We ran PBEsol on InAs [F-43m] (in shear on (110) along [001], other stresses relaxed) (remark: not checked against measurements) and found that its engineering shear strain at peak shear stress is 26.2 %.
We ran r²SCAN on AlAs [F-43m] (in shear on (110) along [001], other stresses relaxed) (remark: not checked against measurements; the crystal gives way abruptly) and found that its engineering shear strain at peak shear stress is 29.8 %.
When scandium trialuminide [Pm-3m, No. 221] (Cu₃Au-type, simple shear on the (110) plane in the [1-10] direction, other stress components relaxed) is calculated with r²SCAN (remark: not checked against measurements), the engineering shear strain at peak shear stress is 19.2 %.
We ran r²SCAN on ZrAl3 [I4/mmm] (D023 structure, in shear on (010) along [100], other stresses relaxed) (remark: not checked against measurements) and found that its engineering shear strain at peak shear stress is 28 %.